Calculated properties

compound  symmetry  system  theory  result
TiPd2Cd  P4/mmm, #123  -  PET-OMat-S (machine-learned potential)  cell volume per atom 16.7 Å^3/atom
Y3Zn2Si4  C2/m  (001) surface, 15.7 Å film  r2SCAN  work function Φ 4.29 eV